GGA-PBEsol predicts that the (11-20) facet of NiCdZnSn (#156) (6.3 Å film) has a WF of 4.45 eV. MACE-MPA-0 (machine-learned potential) predicts that Pb2ZrNbO6 (#83) has a c44 of 39.35 GPa, a highest Γ-point phonon frequency of the simulation cell of 582.9 cm⁻¹, a ν_VRH of 0.348, a longitudinal wave velocity of the polycrystalline aggregate of 5.128 km/s, a polycrystalline shear wave velocity of 2.474 km/s and a Debye temperature derived from elastic moduli of 341.5 K.